Calculated properties

HfC (Fm3̄m), Cl bound to the Hf vacancy / r2SCAN meta-GGA (remark: not checked against measurements; the lone vacancy reconstructs, with host C displaced off the lattice sites) / log₁₀ cv for 50% Cl trapping at 100 °C (cv in vacancies per host atom): -85.6 / log₁₀ cv for 50% Cl trapping at 400 °C (cv in vacancies per host atom): -47.0 / log₁₀ cv for 50% Cl trapping at 800 °C (cv in vacancies per host atom): -29.1
NbC (Fm-3m), Cl trapped at a vacancy of C / r²SCAN+rVV10 on rescaled r²SCAN geometries (remark: not checked against measurements; the small cell strains the interstitial, raising its energy) / log₁₀ cv for 50% Cl trapping at 100 °C (cv in vacancies per host atom): -67.0 / log₁₀ cv for 50% Cl trapping at 400 °C (cv in vacancies per host atom): -36.5 / log₁₀ cv for 50% Cl trapping at 800 °C (cv in vacancies per host atom): -22.3